DFT results

A surface N atom (bonded to 5 Ta; 0.6 Å below the surface's top heavy atom; one of 12 alike) of distorted, bare (100) slab of cubic TaN was studied in PBEsol ΔSCF on r2SCAN+rVV10 geometries (remark: its lab check passed, but had no case like this; the thin slab distorts; the surface is metastable, as it has a lower form; the slab is probably too thin, so it may be 0.4 eV off), where its binding energy of the N 1s photoemission line (zero at the Fermi level, calibrated using one measured line) equals 397.58 eV and its binding energy offset of the nitrogen 1s photoemission peak from the substrate's own peak equals -1.05 eV.
Within DD-PBE0, the O-site N dopant in amorphous InGaZnO (In/Ga/Zn = 1/1/4) (mean over sites, Fermi level at the conduction band minimum, against ½N2 and ½O2) (remark: a learned potential made the glass; not checked against measurements, and a related check on crystals missed; a single hole may be bound too weakly) is found to have an E_f (q = 0) of 4.66 eV.
Si• with Ge, O and Si back bonds near the interface of HfO2/SiO2 on Si0.75Ge0.25(001) coherently strained to Si (0.6 Å into the Si0.75Ge0.25 from interface 1, the upper (001) face of Si0.75Ge0.25 against SiO2, total charge 0, reaction: Si-F + H2O → Si-OH + HF) was studied in RPBE (remark: one path at one site in one model; more than one step, with one saddle converged; not checked against measurements), where its barrier for the forward reaction equals 3.19 eV and its activation energy for the reverse reaction, Ea,r equals 1.38 eV.
An O atom (neighbours Ga at 1.85 Å (which has 4 O), Ga at 1.89 Å (4 O), Ga at 2.05 Å (5 O); 3.57 Å from the defect) at an O vacancy (charge 0; the missing O was bonded to 2 Ga; nearest metals Ga at 1.3 Å, Ga at 1.6 Å, Ga at 3.0 Å, Ga at 3.5 Å and Ga at 3.7 Å) in amorphous Ga2O3 (1 eV broadening, energy scale calibrated to ZnO's measured peak) was studied in LAK with a full core hole on r2SCAN geometries (remark: not checked against measurements; a learned potential made the glass; includes a lasting rearrangement of the glass), where its absolute height of the 1st of 4 peaks in the oxygen K-edge absorption spectrum equals 1.16 Mb, its oxygen K-edge photoabsorption cross section at peak 2 of 4 equals 0.86 Mb, its O K-edge XANES peak cross-section (peak 3 of 4) equals 0.90 Mb and its O K-edge XAS peak cross-section (peak 4 of 4) equals 0.34 Mb.
MoO2Cl2 adsorbed on Mo(321) already carrying 10.8 O adatoms per square nanometre (1.11 nm² cell) was studied in rev-vdW-DF2 (remark: the layer rearranges into a higher form than its reference, and a lower one may exist; an adsorbed state may be short-lived), where its shortest Mo(adsorbate)–Mo(surface) bond length equals 2.57 angstrom, its smallest bond length between Cl of the adsorbate and Mo of the surface equals 2.52 angstrom, its smallest bond length between O of the adsorbate and Mo of the surface equals 2.01 angstrom, its largest Mo-Cl bond length inside the adsorbate equals 2.51 angstrom and its largest Mo-O bond length inside the adsorbate equals 2.02 angstrom.
Within DFT-LDA, Y-doped wurtzite AlN with Y on 33.3% of cation sites ((0001) film at 0% biaxial strain, one quasi-random Al32Y16N48 cell) (remark: the same calculation in r2SCAN+rVV10 missed its lab check) is found to have an ε∞ (E ⊥ c) of 5.63 and an ε∞ parallel to c of 5.71.
Within ωB97M-V//ωB97X-D3(BJ), gaseous IrS3 (name: iridium trisulfide) (remark: not checked against measurements; unsure, as CCSD(T) disagrees; spin-contaminated; lacks the spin-orbit correction) is found to have an adiabatic ionization potential with rearrangement of the cation of 8.72 eV.
Within r2SCAN meta-GGA, an O atom (bonded to 2 In, 1 Ga and 1 Zn at 1.80 to 2.48 Å) in reduced-density amorphous InGaZnO4 (ρ = 5.53 g cm⁻³) (defect-free, quenched sample 5) (remark: such values missed their lab check; a learned potential made the glass) is found to have an oxygen-17 quadrupolar coupling C_Q of 2.78 MHz and an electric field gradient asymmetry parameter of 0.71.
Within DD-PBE0, the O-site N dopant in amorphous InGaZnO (In/Ga/Zn = 2/1/1) (at an O site originally bonded to Zn at 1.98 Å, In at 2.07 Å, In at 2.15 Å, In at 2.28 Å) (remark: a learned potential made the glass; not checked against measurements, and a related check on crystals missed; one site in one model) is found to have a ΔE for filling V_O with ½N2 (q = 0 → -1, EF = E_CBM, negative if favorable) of 0.91 eV and a ΔE for filling V_O with ½N2 (q = +2 → -1, EF = E_CBM, negative if favorable) of -0.14 eV.
Within RPBE//r2SCAN+rVV10, Br-covered Al(110) at a coverage of 13.3 Br atoms/nm², starting from the clean surface (0.90 nm² cell) (remark: a rebuilt layer, which a real surface needn't reach; r2SCAN+rVV10 missed its lab check on level shifts) is found to have a work function (WF) of 5.36 eV and a ΔWF vs. unmodified surface of 1.33 eV.
Within r2SCAN+rVV10, the reaction Zn* + WCl6(g) → [1 W in Zn's place, with 4 Cl adsorbed]* + ZnCl2(g) at a top Zn atom (originally bonded to 3 O) on pristine wurtzite ZnO(10-10) (1.34 nm² cell) (remark: not checked against measurements; a state may be metastable) is found to have a ΔE_rxn of the conversion of -5.83 eV.
The etch step (*Ge)(*GeH)2GeH + MeOH(g) → (*Ge)(*GeH)2Ge(OCH3) + H2(g) (MeOH replacing H) on Ge(110) with a monolayer of H (one on each outermost Ge atom) (1.36 nm² cell) was studied in r2SCAN+rVV10, where its ΔE_ZPE, adsorbed reactant to TS equals -0.14 eV, its ZPE(TS) − ZPE(separated reactants) equals -0.12 eV, its ΔE_ZPE of adsorption into the pre-reaction state equals 0.02 eV and its ZPE correction to the reaction energy (separated reactants → separated products) equals -0.19 eV.
The etch step (*Si)SiF3 + *Si-F → *Si-*Si + SiF4(g) (SiF4 leaving, with a neighbour's F; once the site has reacted with 2 F2) on Si(110) with a monolayer of F (one on each outermost Si atom) (1.25 nm² cell) was studied in HSE06-D3(BJ)//r2SCAN+rVV10 with a ωB97M-V cluster correction (remark: r2SCAN+rVV10 missed its lab check on barriers; a higher saddle may lie on the way; may include the relief of strain in an etched pit; the saddle covers only a later part of the step; the saddle covers only part of the step), where its transition-state energy relative to the adsorbed products equals 2.16 eV.
the gas-phase dissociation TaCl3(NMe2) → TaCl3 + NMe2 was studied in ωB97M-V//ωB97X-D3(BJ) (remark: not checked against measurements; a ground state's spin is unsure; spin-contaminated), where its dissociation energy at 0 K equals 3.70 eV.
A C-for-Be substitution (C_Be) in wurtzite BeO (charge -4, C relaxed off the site, like an interstitial beside a vacancy, no free-carrier scattering, 1e20 defects/cm³) was studied in PBEsol (partly with r2SCAN force constants) + T-matrix and Boltzmann transport (remark: the same calculation in r2SCAN missed its lab check on dopants that give free carriers), where its avg. phonon-defect scattering rate (ΔM only, f = 3 THz) equals 0.0059 ns⁻¹, its avg. phonon-defect scattering rate (ΔM only, f = 4 THz) equals 0.019 ns⁻¹, its avg. phonon-defect scattering rate (ΔM only, f = 6 THz) equals 0.11 ns⁻¹, its avg. phonon-defect scattering rate (ΔM only, f = 8 THz) equals 0.45 ns⁻¹, its avg. phonon-defect scattering rate (ΔM only, f = 12 THz) equals 2.9 ns⁻¹ and its avg. phonon-defect scattering rate (ΔM only, f = 16 THz) equals 2.9 ns⁻¹.
the reaction Si(CH3)(N(C(CH3)(NCH3))(CH3))* → Me-amd* + SiCH3* on Cu(111) (Me-amd: N,N'-dimethylacetamidinate) was studied in rev-vdW-DF2 (remark: this method missed its lab check), where its activation energy from the adsorbed reactant equals 0.46 eV.
Within r2SCAN meta-GGA, the Σ21 (541)[-111] symmetric tilt grain boundary in CsCl-type IrAl (remark: not checked against measurements) is found to have a work of separation, W_sep of 3.10 J/m2.
a self-supporting (110)-cut sheet of orthorhombic HfO2 (polar space group Pmn2_1, No. 31) made up of 5 layers of cations (indexed on a 3.4 × 5.1 × 3.8 Å cell, with 4 H2O taken up on each face per 47 Å² cell) was studied in r2SCAN+rVV10 (remark: not checked against measurements), where its avg. bond length (cation layer no. 1 from the surface, top/bottom avg.) equals 2.124 angstrom, its avg. bond length (cation layer no. 2 from the surface, top/bottom avg.) equals 2.129 angstrom and its avg. bond length (cation layer no. 3 from the surface, top/bottom avg.) equals 2.127 angstrom.
Within r2SCAN+rVV10, the etch step (*O)2Si(CH3)2 + HF(g) + NH3(g) → (*O)2SiF(CH3) + CH4(g) + NH3(g) (HF replacing CH3, with NH3 as the proton's relay) on amorphous SiO2 functionalized with Si-CH3 at 4.1 groups per nm² (at the Si that starts bonded to O at 1.64, O at 1.65, C at 1.84 and C at 1.85 Å, whose 1.84 Å bond breaks, 1.45 nm² cell) (remark: this method missed its lab check on barriers; a higher saddle may lie on the way; may include the release of crowding strain; one patch of a glass that a learned potential made; one site of one small amorphous model) is found to have an Ea (from the adsorbed state) of 1.41 eV, a relative TS energy (separated reactants = 0) of 0.27 eV and a transition-state energy relative to the adsorbed products of 2.69 eV.
Within B2GP-PLYP-D3(BJ)//ωB97X-D3(BJ), gaseous SiCl(NMe2) (name: chloro(dimethylamido)silicon) (remark: not checked against measurements) is found to have a vertical ionization energy of 8.99 eV, an AIE of 8.47 eV, an adiabatic electron affinity of 0.18 eV and an anion VDE of 1.10 eV.
Within ωB97M-V/SMD//B3LYP-D4, the aqueous oxidation of the Si-C bond of Si(OH)3-CH2SiH3 (a cluster model of SiC or SiCO) by H2O2 (3 further explicit waters, etchant at 1 mol/L, multistep oxidation) (remark: this method missed its lab check) is found to have an activation free energy at 25 °C (largest rise from the reactants or any earlier minimum) of 164.3 kJ/mol, a base-10 logarithm of the per-bond Eyring rate in s⁻¹ at 25 °C and an etchant concentration of 1 mol L⁻¹ of -16.0 and a base-10 logarithm of the second-order rate constant per bond in L/(mol·s) from the Eyring equation at 25 °C and infinite dilution of -16.0.
HfCl4 adsorbed on a full inhibitor layer of butylphosphonic acid (bound by BuPO3H2 + OH* → PC4H10O3* + H2O; 5.6 per nm²) on Cu2O(100) with 5.6×10¹⁴ cm⁻² bridging OH (copper native oxide model) (1.43 nm² cell) was studied in r2SCAN+rVV10 (remark: not checked against measurements), where its molecular adsorption energy, E(surface + molecule) − E(surface) − E(molecule) equals -0.32 eV.
Within r2SCAN+rVV10, a slab model of the orthorhombic Pbcn ZrO2 (110) surface (free-standing, 4 cation layers) (indexed on a 5.0 × 5.6 × 5.2 Å cell, with 3 H2O taken up on each face per 39 Å² cell) (remark: not checked against measurements; the Pbcn crystal isn't quite a minimum; it may have no barrier to the lower form; some molecules are loosely bound and turn easily; sensitive to the arrangement of H; only metastable; the k-mesh can miss a band edge) is found to have an electron affinity (EA) based on the bulk conduction band edge, averaged over the top and bottom surfaces of 2.25 eV.
gaseous SnClI2 (name: chlorodiiodotin) was studied in ωB97M-V//ωB97X-D3(BJ), where its I 5p contribution to the orbital from which the electron is removed in vertical ionisation equals 40 %, its Sn 5p contribution to the orbital from which the electron is removed in vertical ionisation equals 24 %, its Sn 5s contribution to the orbital from which the electron is removed in vertical ionisation equals 22 %, its Cl 3p contribution to the orbital from which the electron is removed in vertical ionisation equals 10 % and its r_rms (ionized orbital, vertical ionization) equals 2.4 angstrom.
An In atom (bonded to 6 O; 3.23 Å from the defect) at interstitial H (charge -1; as a hydroxyl; nearest metals Ga at 2.4 Å, Ga at 2.5 Å, Ga at 2.5 Å, Ga at 2.8 Å and In at 2.9 Å) in amorphous InGaO_x (In/Ga = 1/1) was studied in r2SCAN meta-GGA (remark: such values missed their lab check, which had only other elements; a learned potential made the glass; it may ionize in a larger cell; metals trap two of the electrons, and in HSE06 such forms are almost never as stable as charge +1; includes a lasting rearrangement of the glass), where its ¹¹⁵In quadrupolar coupling constant C_Q equals 262 MHz and its electric field gradient asymmetry parameter equals 0.58.
Within rev-vdW-DF2, the tungsten (110) surface with adsorbed NO (1.14 nm² cell) is found to have a Φ at 14.1 adsorbates per nm² of 7.03 eV, an average Bader charge per adsorbate at a coverage of 14.1 nm⁻² of -0.60 e, a Φ at 15.8 adsorbates per nm² of 6.87 eV and an average Bader charge per adsorbate at a coverage of 15.8 nm⁻² of -0.58 e.
Within r2SCAN on r2SCAN+rVV10 geometries, Ce on the Hf sublattice at the 180° domain boundary on (100) in polar orthorhombic Hf0.5Zr0.5O2 (Pca2_1, No. 29) (with the tetragonal pattern reversed and the polar layers in register, cations ordered in planes that alternate along c, charge 0, defect at (0, 0, 0) of the non-polar parent's cell, one defect per 51 Å² of wall) (remark: not checked against measurements) is found to have an absolute value of the defect energy difference between the two domains of 0.000 eV.
the gas-phase ion-pair formation e⁻ + WCl5(NHMe2) → WCl5⁻ + HNMe2⁺ + e⁻ was studied in B2GP-PLYP-D3(BJ)//ωB97X-D3(BJ) (remark: not checked against measurements), where its thermochemical threshold Eth(0 K) equals 6.35 eV.
the gas-phase dissociation SiMe2(tBu)⁻ → SiMe2 + tBu⁻ was studied in ωB97M-V//ωB97X-D3(BJ) (remark: not checked against measurements), where its energy of dissociation at 0 K equals 3.35 eV.
Within RPBE//rev-vdW-DF2, CO2 adsorbed on Ru(0001) already carrying 9.8 O adatoms per square nanometre (1.02 nm² cell) (remark: the same calculation in rev-vdW-DF2 missed its lab check on clean surfaces) is found to have a binding energy to the surface (negative if bound) of 0.07 eV.
Within rev-vdW-DF2//r2SCAN+rVV10, the reaction O-H* + SiMe3(NMe2) → O-SiMe3* + HNMe2 (first ligand exchange) on GaN(0001), with OH on three in four of the top Ga atoms and H2O on the rest (1.05 nm² cell) (remark: r2SCAN+rVV10 missed its lab check on barriers; a lower path may exist; the polar slab has an unscreened field) is found to have an Ea from the adsorbed state of 1.29 eV, a saddle-point energy relative to the separated reactants of 0.69 eV, a barrier for the back reaction of the adsorbed products of 1.42 eV and an overall energy barrier including desorption (largest rise from any state to a later one) of 1.29 eV.
An Y-for-In substitution (Y_In) in As1 In1 (neutral, 1e20 defects/cm³) was studied in PBEsol (partly with r2SCAN force constants) + T-matrix and Boltzmann transport (remark: the same calculation in r2SCAN missed its lab check; the host's gap nearly or wholly closes in this functional), where its mean phonon-defect scattering rate τ⁻¹ at 0.5 THz from the force-constant perturbation VK alone equals 0.46 ns⁻¹, its mean phonon-defect scattering rate τ⁻¹ at 1 THz from the force-constant perturbation VK alone equals 31 ns⁻¹, its mean phonon-defect scattering rate τ⁻¹ at 1.5 THz from the force-constant perturbation VK alone equals 49 ns⁻¹ and its mean phonon-defect scattering rate τ⁻¹ at 2 THz from the force-constant perturbation VK alone equals 26 ns⁻¹.